a (010)-oriented Ge1 Mo1 Si1 surface [P21/m, monoclinic] (6.8 Å thick) was studied in DFT (PBE), where its surface energy equals 1.93 J/m2.
Within vdW-DF-cx, a (110)-oriented δ′-Ti2N surface (7.3 Å thick) is found to have an electronic DOS in a window of about ±0.2 eV centered on the Fermi energy of 0.938 states/eV per atom.
Within vdW-DF-cx, a (001)-oriented α-MoSi2 surface (7.8 Å thick) is found to have a WF of 4.57 eV. In the lab, MoSi2 (I4/mmm) shows a work function of 4.5 eV.
Al2 Co1 Pt1 [P4/mmm, tetragonal] was studied in SevenNet-0 (machine-learned potential), where its lowest zone-center optical phonon frequency (negative if imaginary) equals 45.68 cm-1.
A freestanding sheet of rhombohedral Bi2Te3 [R-3m, rhombohedral] (1 monolayer) was studied in DFT-LDA, where its orientationally averaged effective hole mass (harmonic average) equals 0.546 m0.
As substituting for Ge (next to 2 Ge and 2 Sn) in SnGe5 [Imm2] (under +1.6% of biaxial strain in the (100) plane ({110} on the underlying cubic axes), 20% As) was studied in DFT (PBE), where its electronic DOS in a window of about ±0.4 eV centered on the Fermi energy equals 0.391 states/eV per atom.
Within DFT (PBEsol), Zr substituting for Ti in Hf2TiC3 [P-3m1] (1 in 4) is found to have an electronic DOS in a window of about ±0.4 eV centered on the Fermi energy of 0.150 states/eV per atom.
Hf1 O5 W1 [Pmc21, orthorhombic] was studied in HSE06+D3(BJ), where its calculated VBM–CBM gap equals 1.90 eV.
PtAu [P4/mmm] was studied in SevenNet-l3i5 (machine-learned potential), where its modulus of rigidity (Hill average) equals 39.65 GPa, its Hill-averaged Young's modulus equals 111.3 GPa, its ΔH_mix from the Fm-3m end members Pt and Au equals 71.49 meV atom⁻¹, its Poisson's ratio (Voigt–Reuss–Hill average) equals 0.404, its polycrystalline P-wave velocity equals 3.562 km/s and its vt (polycrystal) equals 1.428 km/s.
A freestanding sheet of In1 S1 Sb1 Te2 [R3m, rhombohedral] (1 monolayer) was studied in PBEsol+D3 (remark: doubtful: it includes the strain energy of another functional's geometry), where its formation energy equals -0.15 eV atom⁻¹.
Within rev-vdW-DF2, a freestanding sheet of ordered W0.5Mo0.5Te2 [C2/m, monoclinic] (number of layers: 2) is found to have an EA of 3.97 eV.
Cu3Au-type Ag3Au was studied in DFT (PBE), where its volume per atom equals 17.8 Å³/atom.
Within PBE+D3(BJ), a freestanding sheet of Ga1 In3 S1 Se3 [Pm, monoclinic] (number of layers: 2) is found to have an EA of 4.59 eV.
a (0001)-oriented hcp Cu surface (4.2 Å thick) was studied in DFT (PBEsol) (remark: doubtful), where its electronic DOS in a window of about ±0.2 eV centered on the Fermi energy equals 0.355 states/eV per atom.
The (11-20) surface of HfTaN2 [P-6m2] (7.5 Å film) was studied in r2SCAN meta-GGA, where its WF equals 4.21 eV.
a (010)-oriented Ge2 Mo1 Si2 W1 surface [Amm2, orthorhombic] (7.0 Å thick) was studied in DFT (PBE), where its WF equals 4.32 eV.
Within HSE06@PBE, a (110)-oriented chalcopyrite AgGaSe2 surface (6.3 Å thick) is found to have a calculated Eg (direct) of 2.449 eV. Experiment gives bulk AgGaSe2 (I-42d) a band gap of 1.8 eV.
a (100)-oriented Mn1 P1 surface [Pnma, orthorhombic] (10.3 Å thick) was studied in DFT (PBEsol), where its WF equals 4.91 eV.
The point defect O_i⁰ in Mn1 Te5 Zn4 [Cm, monoclinic] (30-site supercell, all Δμ = 0 relative to the elemental phases) was studied in DFT (PBE), where its formation energy E_f equals -0.36 eV.
Within DFT (PBE), a (001)-oriented rocksalt ZrC surface [Fm-3m, cubic] (18.8 Å thick) is found to have a WF of 4.00 eV. Experiment gives ZrC (Fm-3m) a work function of 3.8 eV.
a (110)-oriented chalcopyrite AgGaS2 surface [I-42d, tetragonal] (18.0 Å thick) was studied in PBE+D3(BJ), where its calculated VBM–CBM gap equals 1.67 eV. When bulk AgGaS2 (chalcopyrite, I-42d) is measured, the band gap is 2.7 eV (298 K).
Within r2SCAN meta-GGA, a (010)-oriented Co1 Si1 V1 surface [Pnma, orthorhombic] (5.3 Å thick) (remark: doubtful: it includes the strain energy of another functional's geometry) is found to have a surface energy of 3.19 J/m2.
a (100)-oriented Bi2 Pt1 surface [I4/mmm, tetragonal] (5.1 Å thick) was studied in DFT (PBE) (remark: doubtful: it includes the strain energy of another functional's geometry), where its surface energy equals 0.79 J/m2.
Within r2SCAN meta-GGA, In1 Mg4 Sb1 [R-3m, rhombohedral] is found to have an electronic DOS in a window of about ±0.4 eV centered on the Fermi energy of 0.180 states/eV per atom.
Within HSE06 hybrid DFT, a freestanding sheet of As1 Cl1 Ti1 is found to have a calculated widest band gap in the vicinity of the Fermi level of 1.327 eV and a calculated energy of the lowest unoccupied state relative to the highest occupied state of 1.327 eV.
A freestanding sheet of 3R-WS2 [R3m, rhombohedral] (number of layers: 4) was studied in PBE+D3(BJ) (remark: doubtful), where its EA equals 3.86 eV.
a (11-20)-oriented ordered AlP0.5Sb0.5 surface [P3m1, trigonal] (12.3 Å thick) was studied in HSE06@PBE, where its EA equals 3.71 eV.
Al1 In1 K2 Te4 [I-42m, tetragonal] was studied in DFT (PBE), where its orientationally averaged effective hole mass (harmonic average) equals 0.612 m0, its modulus of rigidity (Hill average) equals 10.03 GPa, its Hill-averaged Young's modulus equals 25.13 GPa, its maximum zone-centre vibrational frequency of the computational cell equals 290.8 cm-1, its KInTe2–KAlTe2 mixing energy (I4/mcm endmembers as reference) equals 2.395 meV atom⁻¹ and its Poisson's ratio (Voigt–Reuss–Hill average) equals 0.253.
Within optB86b-vdW, Ba1 Ca1 O8 W2 [I-4, tetragonal] (remark: doubtful: it includes the strain energy of another functional's geometry) is found to have a formation energy of -2.79 eV atom⁻¹.
Within PBEsol+D3(BJ), a (100)-oriented Al3 As2 P1 surface [I-4m2, tetragonal] (4.0 Å thick) is found to have a calculated VBM–CBM gap of 2.05 eV.
Within r2SCAN meta-GGA, Bi2 S1 Sb2 Se1 Te4 [Cm, monoclinic] is found to have an effective mass of electrons of 0.14 m0.
Within DFT (PBEsol), the point defect B_C (site 1 of 2) in ordered Si2.5Ge0.5C2 [Imm2, orthorhombic] (12.5% B doping) is found to have an electronic DOS in a window of about ±0.4 eV centered on the Fermi energy of 0.049 states/eV per atom.